Computed values

We ran PBEsol+DMFT on MnFe₂Al in P4/mmm and found that its largest lasting moment of a d shell in the paramagnet is 2.339 μB and its largest instantaneous moment of a d shell is 2.849 μB.

We ran mTASK on Sb₂Se₂Te in R3̄m (at 1 GPa) and found that its calculated smallest direct gap is 0.946 eV.

We ran MS-B86bl on Pt3Al in Cmmm and found that its calculated band gap is 0.00 eV.

When Ti₂Ir in Fd3̄m (on the lattice of Ti2Co) is calculated with PBEsol, the mean distance to the nearest neighbour is 2.472 Å and the mean distance from the Ir site to its 6 nearest neighbours is 2.472 Å.